{"formula": "V3Mo", "sg": "Cmcm", "xc": "PBEsol", "Debye temperature from elastic constants [K]": 349.7}
{"formula": "Cs2PtF4BrCl", "sg": "I4mm", "xc": "PET-MAD-S 1.6+D3(BJ) (machine-learned potential)", "Debye temperature from elastic constants [K]": 166.4}
{"formula": "K4AuCuP2", "sg": "C2/m", "xc": "r2SCAN", "Debye temperature from elastic constants [K]": 208.2}
{"formula": "Ca2Pd6Ga", "sg": "C2/m", "xc": "r2SCAN", "Debye temperature from elastic constants [K]": 267.6}
{"formula": "CuClI", "sg": "P-1", "xc": "PBEsol", "Debye temperature from elastic constants [K]": 151.9}
{"formula": "InGa2BAs4", "sg": "Cm", "xc": "PBEsol", "Debye temperature from elastic constants [K]": 329.8}
{"formula": "LiZrCu3Au", "sg": "R3m", "xc": "MACE-MPA-0 (machine-learned potential)", "Debye temperature from elastic constants [K]": 288.9}
{"formula": "ordered MgS0.8Se0.2", "sg": "I4/mmm", "xc": "SG4", "Debye temperature from elastic constants [K]": 524.8}
{"formula": "NbMo2Pt2Si6", "sg": "Cm", "xc": "PBEsol", "Debye temperature from elastic constants [K]": 401.8}
{"formula": "ordered Ba0.5Ca0.5As0.5P0.5", "sg": "P3m1", "xc": "BEEF-vdW", "Debye temperature from elastic constants [K]": 266.3}
{"formula": "Fe2Co3Pd2", "sg": "C2/m", "xc": "PET-OMat-S (machine-learned potential)", "Debye temperature from elastic constants [K]": 314.9}
{"formula": "BaSrUNiO6", "sg": "F-43m", "xc": "PET-OMat-S (machine-learned potential)", "Debye temperature from elastic constants [K]": 367.4}